Computed values

According to DFT (PBEsol), Cu<sub>2</sub>HgSiSeTe<sub>3</sub> (No. 9) has an energy of formation of -0.05 eV per atom.
According to DFT-LDA, CoAuAg<sub>4</sub>Sn<sub>6</sub> intermetallic (No. 164) (remark: doubtful: it includes the strain energy of another functional's geometry) has an energy of formation of -0.05 eV per atom.
According to r2SCAN meta-GGA, silver indium aluminum selenide (Ag<sub>3</sub>InAl<sub>2</sub>Se<sub>6</sub>) (No. 122) has an energy of formation of -0.67 eV per atom.
According to HSE06 hybrid DFT, Mg2Sn4CN (P-3m1) (remark: doubtful: it includes the strain energy of another functional's geometry) has an energy of formation of 0.56 eV per atom.
According to DFT (PBEsol), Pd3Se4 (C2/m) has an energy of formation of -0.32 eV per atom.
At the DFT (PBEsol) level, CaSbNO2 (I4/mcm) shows an energy of formation of -1.45 eV per atom.
At the AM05 level, PbZnSSe (No. 166) (remark: doubtful: it includes the strain energy of another functional's geometry) shows an energy of formation of -0.46 eV per atom.
According to MS-B86bl, MgCdTeSe (P4/mmm) (remark: doubtful: it includes the strain energy of another functional's geometry) has an energy of formation of -0.64 eV per atom.